According to PET-OMAD-S (machine-learned potential), molybdenum mononitride [P6_3/mmc] (+2.4% biaxial strain parallel to (10-10)) has a lowest optical-branch frequency at the BZ center (negative for an imaginary mode) of 103.0 1/cm.

At the r²SCAN level, Pd5Hf [Cmmm] shows a lowest optical-branch frequency at the BZ center (negative for an imaginary mode) of 109.0 1/cm.

At the PBEsol level, TiO2-II [Pbcn] (+5.4% shear strain between [001] and [100]) shows a lowest optical-branch frequency at the BZ center (negative for an imaginary mode) of 141.9 1/cm, a direction-averaged optical dielectric constant of 7.472 and a mean long-wavelength refractive index of 2.733. In the lab, unstrained TiO2 (phase not stated) shows a refractive index of 2.71 (average index). In the lab, unstrained TiO2 (rutile, P42/mnm) shows an electronic permittivity of 7 (single crystal, direction not clearly stated).

At the PBEsol+D4 level, Na2MgSiSe4 [I-42m] (constrained to the Na2CdSiSe4 lattice) shows a lowest optical-branch frequency at the BZ center (negative for an imaginary mode) of 78.60 1/cm, a direction-averaged optical dielectric constant of 5.895, a mean long-wavelength refractive index of 2.428 and a refractive index difference ne − no of 0.156.

According to r2SCAN+D3(BJ), ordered SnS1.5Se0.5 [P-1] (+1.6% biaxial strain parallel to (100)) has a lowest optical-branch frequency at the BZ center (negative for an imaginary mode) of 68.91 1/cm.

According to PBEsol, ordered In0.8Al0.2P [R3m] has a lowest optical-branch frequency at the BZ center (negative for an imaginary mode) of 39.42 1/cm.

At the r²SCAN level, LaIrCo2 [R-3m] (constrained to the LaFeCo2 lattice) shows a lowest optical-branch frequency at the BZ center (negative for an imaginary mode) of 48.35 1/cm.

According to SevenNet-l3i5 (machine-learned potential), MnCuGa [P6_3/mmc] (+1.6% biaxial strain parallel to (11-20)) has a lowest optical-branch frequency at the BZ center (negative for an imaginary mode) of 45.99 1/cm.

At the MACE-MPA-0 (machine-learned potential) level, ZrRhCuSn [F-43m] shows a lowest optical-branch frequency at the BZ center (negative for an imaginary mode) of 107.1 1/cm.

At the SevenNet-0+D3(BJ) (machine-learned potential) level, BaPbHf2O6 [Imm2] shows a lowest optical-branch frequency at the BZ center (negative for an imaginary mode) of -36.53 1/cm.

At the MACE-MPA-0 (machine-learned potential) level, Pt3Cd2Cu [P-3m1] (constrained to the Pt3Ag2Cu lattice) shows a lowest optical-branch frequency at the BZ center (negative for an imaginary mode) of 30.06 1/cm.

According to r²SCAN, ScAlN2 [P-4m2] (+2% biaxial strain in the (001) plane) has a lowest optical-branch frequency at the BZ center (negative for an imaginary mode) of 294.2 1/cm, a mean phonon thermal conductivity κph at a temperature of 300 K of 82.57 W/m·K, a lattice thermal conductivity perpendicular to the c axis at 300 K of 93.42 W/m·K, a c-axis component of the lattice thermal conductivity tensor at 300 K of 60.87 W/m·K and an average κL at 300 K (isotopically pure) of 82.62 W/m·K.